formula & space group & case & functional & remark & surface energy per unit area [J m-2] \\
\hline
WTiSiC$_{3}$ & P3m1, No. 156 & (11$\bar{2}$0) facet, 4.7 Å film & PET-OMat-S (machine-learned potential) & - & 1.80 \\
TiCu$_{2}$ & Cmcm, No. 63 & (010) facet, 6.8 Å film & SCAN+rVV10 & doubtful: it includes the strain energy of another functional's geometry & 1.95 \\
Cs2 I6 Th1 & Fm-3m, no. 225 & (111) surface plane, 13.7 Å thin film & r²SCAN & - & 0.05 \\
RbIn$_{4}$I$_{5}$ & I4/m, No. 87 & (110) facet, 7.7 Å film & r2SCAN+SOC & - & 0.09 \\
ZrNbGa & I4/mmm, No. 139 & (100) facet, 3.8 Å film & SevenNet-0 (machine-learned potential) & - & 1.86 \\
RuRh$_{2}$Pt$_{6}$ & C2/m, No. 12 & (010) facet, 3.9 Å film & r²SCAN & - & 2.30 \\
CdSnAsSb & Cc & (010) surface, 9.0 Å film & r2SCAN+D3(BJ)-ATM & - & 0.57 \\
Ti$_{6}$RuCu$_{5}$ & Cmm2, No. 35 & (010) facet, 13.1 Å film & LDA & doubtful: it includes the strain energy of another functional's geometry & 2.22 \\
RbNaPb2As2 & P3m1 & (11-20) surface, 10.7 Å film & AM05 & doubtful: it includes the strain energy of another functional's geometry & 0.39 \\
BaLa$_{2}$Co & P$\bar{3}$m1, No. 164 & (11$\bar{2}$0) facet, 6.1 Å film & HSE06 & doubtful: it includes the strain energy of another functional's geometry & 0.62 \\
ThCrS$_{3}$ & Pnma, No. 62 & (100) facet, 3.5 Å film & SevenNet-0 (machine-learned potential) & not the ground state & 0.50 \\
BaSi$_{2}$ & C2/m, No. 12 & (010) facet, 6.3 Å film & MS1 & doubtful: it includes the strain energy of another functional's geometry & 0.50 \\